Calculated properties

compound & symmetry & case & functional & remark & result \\
\hline
Ba2Pb2As2O & I4/mmm & - & r2SCAN meta-GGA & - & energy of formation -1.1 eV per atom \\
MgBeZn$_2$Te$_4$ & P3m1, trigonal & - & MS1 & - & volume 28 Å³ per atom \\
LaLuO$_3$ & P-6m2, hexagonal & - & SevenNet-l3i5 (machine-learned potential) & - & volume 20 Å³ per atom \\
NaVCl$_6$ & R-3, rhombohedral & - & DFT (PBEsol) & doubtful & hole mass (harmonic mean over directions) 2.157 m_e \\
TiW$_3$ & P4/mmm, tetragonal & - & LAK & - & density of states within about 0.2 eV of the Fermi level 0.905 states/eV per atom; mean Fermi velocity 4.790 10⁵ m/s \\
Ca2VO3 & Immm & - & HISS & doubtful & hole mass (harmonic mean over directions) 5.908 m_e \\
TiBr2 & R3m & - & r²SCAN+D3(BJ) & - & theoretical band gap 0.7 eV \\
DyRuSi3 & I4mm & - & LDA+U & - & net moment 1.0 μB per atom \\
YSc2InN4 & I4/mmm & +1% uniaxial strain along [110] & GW (G0W0 from PBEsol) & - & theoretical band gap 1.7 eV \\
Ba$_2$CdBiAs & Cmc2$_1$, orthorhombic & - & PBE0 & - & volume 36 Å³ per atom \\
SrSeS & Cmcm, orthorhombic & on the lattice of BaSeS & HSE06+D3 & - & theoretical band gap 2.0 eV \\
Ti$_5$Pd & Cmmm, orthorhombic & +2% uniaxial strain along [100] & DFT (PBEsol) & - & density of states within about 0.2 eV of the Fermi level 1.384 states/eV per atom; energy relative to the unstrained cell 0.781 meV/atom; uniaxial stress, positive in tension 0.612 GPa \\